ordered BaGa1.5Al2.5 (Ibam) / r2SCAN / shear modulus G: 41.1 GPa / E: 99.3 GPa / negative ratio of transverse to axial strain: 0.21 / crystal density: 4.50 g/cm^3 / K: 56.7 GPa / AU: 0.05
Hf5N4 (I4/m) / r2SCAN / electric field gradient Vzz at N: -0.70 ×10²¹ V/m² / nitrogen electric field gradient (EFG) asymmetry parameter: 0.73 / modulus of the nitrogen nuclear quadrupole coupling e²Qq/h: 0.345 MHz / frequency of the uppermost N NQR line: 0.322 MHz
Na4InIr3S8 (R-3m) / r²SCAN shifted to the HSE06 gap / calculated E_onset − Eg: 0.27 eV / direct optical absorption onset E_onset at 10 μm⁻¹: 2.98 eV / α at 589 nm (direct transitions only): 0.00 per μm / ideal solar cell efficiency η (thickness L = 0.5 μm, direct absorption): 12.9 %
Ba2Ca3Ag4 (P21/c) / r2SCAN / resistivity–mean free path product along the worst axis: 41.4 ×10⁻¹⁶ Ω m²